crystal, system, method, remark, wavenumber of the soft transverse optical phonon polarised along a [cm-1], soft-mode wavenumber along b [cm-1], soft-mode wavenumber along c [cm-1], fraction of the a-axis ionic permittivity due to the soft mode, fraction of the b-axis ionic permittivity due to the soft mode, relative contribution of the soft mode to the lattice dielectric constant along c
"perovskite CaTiO3:Na,Nb (1 Na_Ca + 1 Nb_Ti per 8 f.u.)", "one quasi-random cell, stress-free, space group P1, pseudocubic axes a ≤ b ≤ c", DFT-LDA, "the same calculation in r2SCAN+rVV10 missed its lab check; the perovskite cell's tilts and polarity may come from its cation order; the cell is polar, so this may be a frozen ferroelectric's response", 88, 65, 127, 0.22, 0.48, 0.19
perovskite BaTiO3 with 1 Ca for Ba and 1 Hf for Ti in 8 formula units, "one quasi-random cell, stress-free, space group R3m, pseudocubic axes a ≤ b ≤ c", r2SCAN+rVV10, "this method missed its lab check; the cell is polar, so this may be a frozen ferroelectric's response", 75, 75, 75, 0.23, 0.23, 0.23